Calculated properties

| compound | space group | system | method | remark | ⁹¹Zr isotropic hyperfine coupling constant [MHz] |
|---|---|---|---|---|---|
| HZO (HfZrO4) | Pc, monoclinic | Al–N defect pair (Al_Hf–N_O), polar orthorhombic phase, Hf and Zr in alternate (001) planes, charge +1, spin 1/2, on the O site with 2 Hf and 1 Zr at a mean 2.11 Å, about C1 symmetry, nucleus: Zr with 7 O at 2.04 to 2.30 Å, 3.08 Å from the atom with the most spin | DFT-HSE06 | the isotropic part is numerically unsure by about 3 MHz; the isotropic part lacks core polarization | -18.3 |
| monoclinic zirconium dioxide | P21/c, monoclinic | Li substitutional on Zr (Li_Zr), charge -2, spin 1/2, about C1 symmetry, nucleus: Zr with 7 O at 2.03 to 2.25 Å, 2.17 Å from the atom with the most spin | r²SCAN on HSE06 geometries | this charge is never the stable one; the isotropic part is numerically unsure by about 3 MHz; the isotropic part lacks core polarization; in a test radical the isotropic part was over 25% off the all-electron value | 12.3 |